First-principles data

[PBEsol] 4-atom Sb nucleus on a Ti(0001) substrate, energetically preferred 3D or upright adsorption geometry (remark: the program warned about an electronic state; the slab's magnetism may be an artefact): shortest Sb-Sb bond length in the cluster = 2.65 Å, distance to the nearest surface Ti atom = 2.71 Å, net spin magnetisation of the cluster by Hirshfeld partitioning = 0.0 Bohr magnetons, adhesion energy of the cluster to the support, without cluster relaxation energy (positive = attractive) = 7.68 eV